{"formula": "aluminum tungsten oxide (Al2WO6)", "sg": "Pbcn, No. 60", "xc": "DD-r2SCANH with spin-orbit coupling", "Eg^dir − Eg (DD-r2SCANH) [eV]": 0.02}
{"formula": "BeAl2SiN4", "sg": "Pc", "xc": "DD-r2SCANH", "Eg^dir − Eg (DD-r2SCANH) [eV]": 0.09}
{"formula": "aluminum vanadium nitride (Al3VN4)", "sg": "P63/mmc, No. 194", "xc": "DD-r2SCANH", "Eg^dir − Eg (DD-r2SCANH) [eV]": 0.35}
{"formula": "sodium bismuth sulfide (Na2BiS2)", "sg": "P-1, No. 2", "xc": "DD-r2SCANH with spin-orbit coupling", "Eg^dir − Eg (DD-r2SCANH) [eV]": 0.26}
{"formula": "beta-gallium sesquioxide", "xc": "DD-r2SCANH with spin-orbit coupling", "Eg^dir − Eg (DD-r2SCANH) [eV]": 0.00}
{"formula": "chalcopyrite lithium gallium ditelluride", "sg": "I-42d, No. 122", "xc": "DD-r2SCANH with spin-orbit coupling", "Eg^dir − Eg (DD-r2SCANH) [eV]": 0.19}
{"formula": "CdZnIn4Se4S4", "sg": "P-4", "xc": "DD-r2SCANH with spin-orbit coupling", "Eg^dir − Eg (DD-r2SCANH) [eV]": 0.00}
{"formula": "Y3CuSiSe7", "sg": "P63, No. 173", "xc": "DD-r2SCANH with spin-orbit coupling", "Eg^dir − Eg (DD-r2SCANH) [eV]": 0.28}
{"formula": "Tl2WO4", "sg": "C2", "xc": "DD-r2SCANH with spin-orbit coupling", "Eg^dir − Eg (DD-r2SCANH) [eV]": 0.22}
{"formula": "PbTiI6", "sg": "P-3m1", "xc": "DD-r2SCANH with spin-orbit coupling", "Eg^dir − Eg (DD-r2SCANH) [eV]": 0.02}
{"formula": "sodium mercury fluoride (Na2HgF4)", "sg": "Fd-3m, No. 227", "xc": "DD-r2SCANH with spin-orbit coupling", "Eg^dir − Eg (DD-r2SCANH) [eV]": 0.00}
{"formula": "LiCaB9", "sg": "P4/mmm", "xc": "DD-r2SCANH", "Eg^dir − Eg (DD-r2SCANH) [eV]": 0.05}
{"formula": "barium strontium tungsten oxide (BaSrW2O8)", "sg": "I-4, No. 82", "xc": "DD-r2SCANH with spin-orbit coupling", "Eg^dir − Eg (DD-r2SCANH) [eV]": 0.04}
{"formula": "SrYGaGeO6", "sg": "Pc, No. 7", "xc": "DD-r2SCANH with spin-orbit coupling", "Eg^dir − Eg (DD-r2SCANH) [eV]": 0.05}
{"formula": "HgIn4Ge4Si5As6", "sg": "Cc, No. 9", "xc": "DD-r2SCANH with spin-orbit coupling", "Eg^dir − Eg (DD-r2SCANH) [eV]": 0.00}
{"formula": "Hf2GeSiO8", "sg": "I-4m2, No. 119", "xc": "DD-r2SCANH with spin-orbit coupling", "Eg^dir − Eg (DD-r2SCANH) [eV]": 0.00}
{"formula": "Ca4H5(NH)(NH2)", "sg": "Pmc21, No. 26", "xc": "DD-r2SCANH", "Eg^dir − Eg (DD-r2SCANH) [eV]": 0.50}
{"formula": "sodium calcium copper silicide (NaCaCuSi)", "sg": "Pmn21, No. 31", "xc": "DD-r2SCANH with spin-orbit coupling", "Eg^dir − Eg (DD-r2SCANH) [eV]": 0.02}
{"formula": "potassium copper gallium arsenide (K2CuGaAs2)", "sg": "Ibam, No. 72", "xc": "DD-r2SCANH with spin-orbit coupling", "Eg^dir − Eg (DD-r2SCANH) [eV]": 0.17}
{"formula": "lithium copper telluride (Li12Cu10Te11)", "sg": "C2, No. 5", "xc": "DD-r2SCANH with spin-orbit coupling", "Eg^dir − Eg (DD-r2SCANH) [eV]": 0.23}
{"formula": "potassium sodium copper phosphide (KNa2Cu3P2)", "sg": "R-3m, No. 166", "xc": "DD-r2SCANH with spin-orbit coupling", "Eg^dir − Eg (DD-r2SCANH) [eV]": 0.00}
{"formula": "mercury cadmium beryllium telluride (HgCdBe2Te4)", "sg": "I-4, No. 82", "xc": "DD-r2SCANH with spin-orbit coupling", "Eg^dir − Eg (DD-r2SCANH) [eV]": 0.00}